DFT results

Formula & Symmetry & System & Theory & Remark & Formation energy [eV] \\
\hline
CoPd3Ni4 & Pm & neutral Pd vacancy (next to 7 Ni and 5 Pd), 32-atom cell, from the pure elements & r²SCAN & - & 1.50 \\
AuCu2 & P63/mmc & neutral Cu vacancy (6-fold site), 36-atom cell, Cu-rich & PBEsol & - & 0.47 \\
GaAlNP & P3m1 & neutral N vacancy, 36-atom cell, from the pure elements & PBEsol & - & 2.31 \\
Nb3W3Mo2 & Immm, orthorhombic & neutral Nb antisite on the W site (next to 4 Mo, 2 Nb and 2 W), 32-site supercell, all Δμ = 0 relative to the elemental phases & r2SCAN+D3(BJ)-ATM & - & -0.01 \\
TiAl7 & Fm-3m, cubic & neutral vacancy on the Al sublattice (next to 10 Al and 2 Ti), Ti-rich environment, 32 atoms per supercell & HSE06 & doubtful: it includes the strain energy of another functional's geometry & 0.69 \\
LaAgZn2 & Fm-3m, cubic & neutral vacancy on the La sublattice, 32-site supercell, all Δμ = 0 relative to the elemental phases & r2SCAN+rVV10+SOC & doubtful & 1.04 \\
CuZrI6 & C2 & neutral I vacancy (next to 1 Zr), 32-atom cell, from the pure elements & rVV10 & - & 1.02 \\
Cd4Zn3Te7 & Imm2, orthorhombic & neutral Cu interstitial, 28-site supercell, all Δμ = 0 relative to the elemental phases & LDA & doubtful: it includes the strain energy of another functional's geometry & 1.97 \\